Calculated properties

## ordered Sn0.5Ge0.5S0.5Se0.5 (Pmc21), isolated sheet, layer count 1
HSE06@PBE results
remark: doubtful
ionization potential: 5.21 eV

## CuAgAs2S2 (100) (Pmn21), 3.9-Å-thick slab
PBE+D3 results
ionization potential: 5.15 eV

## BiSbSTe2, isolated sheet
PBE+D3(BJ) results
ionization potential: 5.23 eV

## TaLaN2F2 (110) (Cmc21), 7.5-Å-thick slab
DFT (PBE) results
ionization potential: 4.93 eV

## ordered PdPtTe1.5Se0.5S2, isolated sheet
RPBE results
remark: doubtful
ionization potential: 4.75 eV

## CdI2-type PtSe2, isolated sheet, layer count 1
PBE+D3(BJ) results
ionization potential: 5.65 eV

## MgO (001) (Fm-3m), 10.4-Å-thick slab
r2SCAN meta-GGA results
ionization potential: 5.41 eV
experiment: MgO (Fm-3m): ionisation energy 6.7 eV (MIES)

## BiSb3Se3Te3 (010) (Cm), 4.2-Å-thick slab
DFT (PBE) results
ionization potential: 4.98 eV

## Mg3P2 (11-20) (P-3m1), 6.2-Å-thick slab
r2SCAN meta-GGA results
ionization potential: 4.77 eV

## VLiO2 (11-20) (R-3m), 8.3-Å-thick slab
r2SCAN meta-GGA results
ionization potential: 3.08 eV

## ordered Ga0.2Al0.8Sb (11-20) (R3m), 4.4-Å-thick slab
DFT-LDA results
ionization potential: 5.10 eV

## ordered Mg0.5Zn0.5O (110) (P4/mmm), 4.3-Å-thick slab
HSE06 hybrid DFT results
ionization potential: 5.64 eV